First-principles data

hybrid DFT (HSE06) run on BaCF (C2/m) finished: volume = 22 Å³/atom
hybrid DFT (HSE06) run on rhombohedral RbAlC₂O₆ (#148), Co_Al center, 1 in 4 (remark: doubtful) finished: calculated widest gap near the Fermi level = 2.694 eV
hybrid DFT (HSE06) run on trigonal AuSnAs (#156), Al_Sn center, 1 in 9 finished: density of states within about 0.4 eV of the Fermi level = 0.386 states/eV per atom
MS-PBEl run on tetragonal Ti₃CoZn₂ (#123), Ni_Co center, 1 in 4 (remark: doubtful: the cells may be in different spin or electronic states, so their differences needn't come from the stated change) finished: density of states within about 0.4 eV of the Fermi level = 0.634 states/eV per atom, net spin moment of the cell = 6.678 μB
MACE-MPA-0 (machine-learned potential) run on trigonal Pd₂Si (#157), Fe_Pd center (11-fold site), 1 in 18 finished: substitution energy = 1.4 eV
PET-MAD-S 1.6+D3(BJ) (machine-learned potential) run on Cs4PbGe3Sb4 (Cm) finished: volume = 37 Å³/atom
DFT-PBEsol run on HfTiMnRh, (110)-oriented film, about 9 Å thick, with Cu for the outermost Mn finished: density of states within about 0.2 eV of the Fermi level = 0.739 states/eV per atom
optPBE-vdW run on monoclinic InGa₄P₂Sb₃ (#8) finished: density of states within about 0.4 eV of the Fermi level = 0.054 states/eV per atom
hybrid DFT (HSE06) run on Sc5SiS4 (I4/m) finished: calculated band gap = 0.0 eV
vdW-DF-C09 run on KV3O8 (P21/m), Ba substituting for K, 1 in 4 (remark: doubtful: it includes the strain energy of another functional's geometry) finished: substitution energy = -3.1 eV
rev-vdW-DF2 run on ZrSn2Se6 (P-3m1), Sb substituting for Se (site 3 of 3), 1 in 24 finished: calculated gap between filled and empty levels = 0.000 eV
BLYP run on orthorhombic ZrMoSi(100) (#62), 13.9 Å film finished: density of states within about 0.2 eV of the Fermi level = 0.594 states/eV per atom
DFT (r2SCAN) run on hexagonal CaFe₂Ni₃ (#191), Hf_Ca center, 1 in 6 finished: lattice constant a = 5.029 Å, lattice constant c = 3.830 Å, mean distance from the doped site to its 18 nearest neighbours = 3.028 Å, change in volume per atom = -1.407 %
hybrid DFT (HSE06) run on orthorhombic Mg₂Y₂Cu(110) (#72), 11.5 Å film finished: calculated band gap = 0.0 eV
DFT-PBEsol run on tetragonal Mg₄FeRh₅ (#123) finished: transverse speed of sound in a polycrystal = 3.031 km/s, elastic Debye temperature = 414.6 K
hybrid DFT (HSE06) run on BaNi4Au8 (I4/mmm), neutral Ni-on-Au antisite (14-fold site), 26-atom cell, from the pure elements (remark: doubtful: it includes the strain energy of another functional's geometry) finished: formation energy = 0.9 eV
DFT (r2SCAN) run on monoclinic Zr₂PtGeSi (#12) finished: elastic Debye temperature = 369.1 K
M06-HF run on CsLiSe (P21/m) finished: calculated band gap = 7.1 eV
DFT-PBEsol run on monoclinic Mg₃Nb₂O₇F (#8), far pair (remark: doubtful: the cells may differ in a second way, such as a distortion that only some of them made, so their differences needn't come from the stated change) finished: interaction energy of the pair (negative for attraction) = -0.079 eV
PBEsol+D3(BJ) run on trigonal In₈Te₄Se₃S (#156), neutral Sᵢ center, 48-atom cell, from the pure elements (remark: doubtful: it includes the strain energy of another functional's geometry) finished: formation energy = -0.7 eV
DFT (r2SCAN) run on tetragonal La₂PbGe₂ (#127) finished: density = 7.672 g/cm³, mean distance to the nearest neighbour = 2.911 Å, lattice constant a = 7.838 Å, lattice constant c = 4.441 Å, mean distance from Pb to its 4 nearest neighbours = 3.158 Å
r2SCAN+D3(BJ) run on Po3Bi2 (R-3m), sheet, 3 layers finished: electron affinity = 4.5 eV
WC run on monoclinic Ga₂AsSb(001) (#4), 10.9 Å film (remark: doubtful: it includes the strain energy of another functional's geometry) finished: surface energy = 0.5 J/m2
DFT-PBEsol run on TiMo3Ga2C2 (P3m1) finished: density of states within about 0.4 eV of the Fermi level = 0.491 states/eV per atom
DFT-PBEsol run on monoclinic Li₃AlGa₂O₆ (#12) finished: longitudinal speed of sound in a polycrystal = 7.495 km/s, transverse speed of sound in a polycrystal = 4.403 km/s, elastic Debye temperature = 709.4 K
PBEsol+DMFT run on trigonal Mn₃Si₂Te₆ (#163) (remark: not the ground state) finished: largest lasting moment of a d shell in the paramagnet = 4.801 μB, largest instantaneous moment of a d shell = 4.822 μB
hybrid DFT (HSE06) run on monoclinic Ca₂Ir₂InSn₃(010) (#8), 8.7 Å film finished: calculated band gap = 0.0 eV
SevenNet-0 (machine-learned potential) run on monoclinic TaNbMoAl₉ (#8), neutral Nb_Al center (next to 8 Al, 2 Mo and 2 Ta), 36-atom cell, from the pure elements finished: formation energy = -0.2 eV
DFT (r2SCAN) run on monoclinic RhIr₂Te₆(110) (#12), 7.9 Å film finished: mean distance to the nearest neighbour = 2.565 Å, distance between the film's outermost nuclei = 7.387 Å, shortest distance between two atoms = 2.489 Å
rev-vdW-DF2 run on monoclinic TaPbSeS (#12) (remark: doubtful: it includes the strain energy of another functional's geometry) finished: energy of mixing from TaPbSe2 and TaPbS2 in the P63/mmc structure = 4.383 meV/atom
optPBE-vdW run on eta-Ti₃Cu₃O, Ag_Ti center, 1 in 12 finished: density of states within about 0.4 eV of the Fermi level = 0.855 states/eV per atom
vdW-DF-cx run on Bi5SbS4Te5 (P1) finished: calculated widest gap near the Fermi level = 0.509 eV, calculated gap between filled and empty levels = 0.509 eV